Calculated properties

* Hf0.5Zr0.5O2 in the antipolar orthorhombic phase, space group Pbca (No. 61), in-plane cell vectors of the polar phase's (101) plane scaled by -3% biaxial strain, own orientation of lowest energy, one special quasi-random Hf16Zr16O64 cell: r2SCAN+rVV10 mean Bader net atomic charge on hafnium 2.72 e, mean Bader net atomic charge on zirconium 2.68 e, mean Bader net atomic charge on oxygen -1.35 e